Simulation summary

At the vdW-DF2 level, a (110) film of AgIn5 (about 9 Å thick, with Zn for the outermost In) (remark: doubtful) shows a density of states within about 0.2 eV of the Fermi level of 0.452 states/eV per atom.
At the HSE12 level, a (10-10) film of VMoSi (about 12 Å thick (on the ordered crystal's own axes), with Zr for the outermost V) shows a density of states within about 0.2 eV of the Fermi level of 0.308 states/eV per atom.
According to r2SCAN, the PdSn (110) surface [Pnma, orthorhombic] (9.9 Å film) (remark: doubtful) has a density of states within about 0.2 eV of the Fermi level of 0.327 states/eV per atom.
At the N12 level, the CaRuCuSi<sub>2</sub> (100) surface [I-4m2, tetragonal] (9.9 Å film) shows a density of states within about 0.2 eV of the Fermi level of 0.531 states/eV per atom.
At the PBEsol level, a (111)-oriented surface of francium tungsten bromide (Fr2WBr6) [Fm-3m, no. 225] (6.2 Å film) shows a density of states within about 0.2 eV of the Fermi level of 1.439 states/eV per atom.
At the HSE06 level, a film, in (11-20) orientation, of BaAg<sub>2</sub>Al (about 11 Å thick (on the ordered crystal's own axes)) shows a density of states within about 0.2 eV of the Fermi level of 0.637 states/eV per atom.
According to PBEsol, the UWC<sub>2</sub> (100) surface [Pnma, orthorhombic] (11.2 Å film) has a density of states within about 0.2 eV of the Fermi level of 1.171 states/eV per atom.
According to r2SCAN, the (110) surface of SrMgLaIn [F-43m] (5.6 Å film) has a density of states within about 0.2 eV of the Fermi level of 0.920 states/eV per atom.
According to HSE06, the Nb<sub>7</sub>Mo (100) surface [I4/mmm, tetragonal] (9.2 Å film) has a density of states within about 0.2 eV of the Fermi level of 0.901 states/eV per atom.
At the PBEsol level, the GdPtSi (110) surface [I4<sub>1</sub>md, tetragonal] (11.6 Å film) shows a density of states within about 0.2 eV of the Fermi level of 0.649 states/eV per atom, a spin polarisation near the Fermi level of -4.28 % and a largest spin moment on one atom of 6.997 μB.
According to r2SCAN, a film, in (110) orientation, of CrMnIrSi (about 8 Å thick, with Nb for the outermost Cr) (remark: doubtful) has a density of states within about 0.2 eV of the Fermi level of 0.379 states/eV per atom, a spin polarisation near the Fermi level of 13.34 % and a largest spin moment on one atom of 3.529 μB.
At the r²SCAN+SOC level, the Y<sub>2</sub>ZnIn (110) surface [Fm-3m, cubic] (7.7 Å film) (remark: doubtful) shows a density of states within about 0.2 eV of the Fermi level of 0.776 states/eV per atom.
According to optPBE-vdW, Mg<sub>2</sub>NiCu [Fm-3m, cubic] has a density of states within about 0.2 eV of the Fermi level of 0.429 states/eV per atom, a mean Fermi velocity of 7.840 10⁵ m/s, a shear modulus (Hill average) of 35.07 GPa, a Young's modulus (Hill average) of 91.57 GPa, an elastic constant C11 of 98.16 GPa and an elastic constant C12 of 68.53 GPa.
According to r2SCAN, the (100) surface of YZrBi [P4/nmm] (6.5 Å film) has a density of states within about 0.2 eV of the Fermi level of 0.932 states/eV per atom.
According to vdW-DF3-opt1, the Zr<sub>2</sub>Ti<sub>2</sub>C<sub>3</sub> (010) surface [C2/m, monoclinic] (4.8 Å film) has a density of states within about 0.2 eV of the Fermi level of 0.643 states/eV per atom.
According to LDA, TiNi<sub>5</sub>Cu<sub>2</sub> [I4/mmm, tetragonal] has a density of states within about 0.2 eV of the Fermi level of 0.684 states/eV per atom.